Formula & Space group & Case & Method & Remark & Result \\
\hline
Ca$_{2}$CdI$_{6}$ & C2/m & ultrathin sheet, 3-layer & TASK & - & electron affinity (EA) 3.18 eV \\
Hf$_{2}$ScNb$_{5}$C$_{8}$ & Cmmm & widely separated impurity pair & r2SCAN+SOC & - & electronic DOS in a window of about ±0.4 eV centered on the Fermi energy 0.281 states/eV per atom \\
rhombohedral potassium niobium oxide & - & Ga on the Nb site (GaNb), on 1 of 9 sublattice sites & LDA & doubtful: it includes the strain energy of another functional's geometry & energy of substitution 7.12 eV \\
TiCu$_{2}$Al$_{3}$ & Pm & neutral Cu monovacancy (VCu) (11-fold site), 24 atoms/cell & rVV10 & - & electronic DOS in a window of about ±0.4 eV centered on the Fermi energy 0.472 states/eV per atom \\
FrScSe$_{2}$ & P6$_{3}$/mmc & - & GGA-PBEsol & - & enthalpy of formation -1.55 eV per atom \\
Ti2MoSb & P4/mmm & (110) surface, 12.0 Å film & HSE06 & - & electron work function 4.33 eV \\
ordered Sn$_{0.4375}$Ge$_{0.125}$Si$_{0.4375}$ & P2 & Sb on the Sn site (SbSn) (site 4 of 5), on 1 of 14 sublattice sites & r²SCAN & - & energy of substitution 0.67 eV \\
PdSeICl & P$\bar{1}$ & - & r2SCAN+rVV10 & - & enthalpy of formation -0.48 eV per atom \\
SrInAlTe$_{4}$ & P4/nbm & (100) surface, 4.1-Å-thick slab & r²SCAN & - & ionization energy 5.67 eV \\
MgInBi & Pnma & (001) surface, 12.8-Å-thick slab & WC & doubtful & electron work function 3.93 eV \\
ordered BaMg$_{0.5}$Cd$_{0.5}$ & P4/mmm & - & GGA-PBEsol & - & K$_{0}$ 20 GPa \\
ZrNbMn$_{2}$ & P4/mmm & - & MACE-MPA-0 (machine-learned potential) & - & volume 15.4 Å³ per atom \\
WP4 & C2/c & Te substituting for P (next to 2 P and 2 W), 1 in 24 & PET-MAD-S 1.6 (machine-learned potential) & - & energy of substitution 2.08 eV \\
KLa$_{2}$TaO$_{6}$ & C2/m & neutral O monovacancy (VO) (site 4 of 4), 40 atoms/cell & DD-RSH-CAM & - & calculated largest eigenvalue gap in the neighborhood of the Fermi level 3.900 eV; calculated gap between the highest occupied and lowest unoccupied levels 2.739 eV \\
CoOs$_{3}$Ga & Cm & - & GGA-PBEsol & - & electronic DOS in a window of about ±0.4 eV centered on the Fermi energy 1.030 states/eV per atom; ΔE$_{mix}$ vs. I4/m Os$_{4}$Ga and I4/m Co$_{4}$Ga -4.200 meV per atom \\
CaPd2Zn2 & I4/mmm & (100) surface, 8.2 Å film & HSE06 & - & calculated E$_{g}$ 0.00 eV \\